Simulation summary

hybrid DFT (HSE06) run on Sr3ScRhO6 in R-3c, #167, O 1s XPS peak finished: binding energy from the valence band top = 527.41 eV
hybrid DFT (HSE06) run on kesterite copper zinc germanium sulfide, S 2p3/2 XPS peak finished: binding energy from the valence band top = 161.45 eV
hybrid DFT (HSE06) run on olivine magnesium orthogermanate, Mg 2p3/2 XPS peak finished: binding energy from the valence band top = 46.74 eV
hybrid DFT (HSE06) run on defect chalcopyrite cadmium indium telluride, Te 3d5/2 XPS peak finished: binding energy from the valence band top = 568.93 eV
hybrid DFT (HSE06) run on 6H-Ba4Ta2O9 in P6_3/m, #176, O 1s XPS peak finished: binding energy from the valence band top = 526.26 eV
DFT (r2SCAN) run on AgMg2GaTe4 in I-42m, #121, Ga 2p XPS peak, reference: gallium, in space group 64 finished: binding energy from the valence band top = 1116.86 eV, binding energy shift = 0.46 eV, initial state part of the shift = -0.31 eV, screening part of the shift = 0.77 eV
DFT (r2SCAN) run on orthorhombic magnesium silicon nitride, Mg 2p XPS peak, reference: magnesium, in space group 194 finished: binding energy from the valence band top = 48.16 eV, binding energy shift = -1.34 eV, initial state part of the shift = -3.14 eV, screening part of the shift = 1.81 eV
hybrid DFT (HSE06) run on BiSbTe3 in P2/m, Bi 4f7/2 core level finished: binding energy from the valence band top = 156.38 eV